DFT results

| Formula | Symmetry | Theory | Remark | Result |
|---|---|---|---|---|
| Co2ZnSrF8 | P2/m | r2SCAN+U | - | second-order elastic constant C44 23.7 GPa; second-order elastic constant C55 71.4 GPa; second-order elastic constant C66 28.6 GPa; second-order elastic constant C15 4.2 GPa; second-order elastic constant C25 22.5 GPa; second-order elastic constant C35 10.7 GPa |
| cobaltomenite (CoSeO3·2H2O) | - | r2SCAN+U | - | second-order elastic constant C44 31.9 GPa; second-order elastic constant C55 19.7 GPa; second-order elastic constant C66 24.1 GPa; second-order elastic constant C15 4.5 GPa; second-order elastic constant C25 -7.7 GPa; second-order elastic constant C35 1.5 GPa |
| NiLaF5 | C2/c | r2SCAN+U | - | second-order elastic constant C11 189 GPa; second-order elastic constant C12 36.8 GPa; second-order elastic constant C13 69.0 GPa; second-order elastic constant C22 126 GPa; second-order elastic constant C23 62.3 GPa; second-order elastic constant C33 114 GPa |
| InRhPt2 | P4/mmm | r²SCAN | - | second-order elastic constant C11 286 GPa; second-order elastic constant C12 196 GPa; second-order elastic constant C13 176 GPa; second-order elastic constant C33 292 GPa; second-order elastic constant C44 97.1 GPa; second-order elastic constant C66 117 GPa |
| Eu3Ga2As4 | C2/c | r2SCAN+rVV10 | - | second-order elastic constant C11 103 GPa; second-order elastic constant C12 26.9 GPa; second-order elastic constant C13 33.5 GPa; second-order elastic constant C22 123 GPa; second-order elastic constant C23 26.7 GPa; second-order elastic constant C33 82.5 GPa |
| La2Si3O9 | C2/m | r²SCAN | - | second-order elastic constant C11 357 GPa; second-order elastic constant C12 127 GPa; second-order elastic constant C13 128 GPa; second-order elastic constant C22 301 GPa; second-order elastic constant C23 105 GPa; second-order elastic constant C33 210 GPa |
| MoSi2 | Pnma | r²SCAN | - | second-order elastic constant C44 163 GPa; second-order elastic constant C55 170 GPa; second-order elastic constant C66 163 GPa |
| Mg2Pt4AlSi3 | P-4m2 | r²SCAN | elastically unstable | second-order elastic constant C11 151 GPa; second-order elastic constant C12 154 GPa; second-order elastic constant C13 131 GPa; second-order elastic constant C33 252 GPa; second-order elastic constant C44 21.4 GPa; second-order elastic constant C66 59.6 GPa |